- rammelsbergite (NiAs2) [Pnnm], (010) surface, 14.4 Å film: DFT-PBE (remark: doubtful: it includes the strain energy of another functional's geometry) surface energy 0.92 J/m2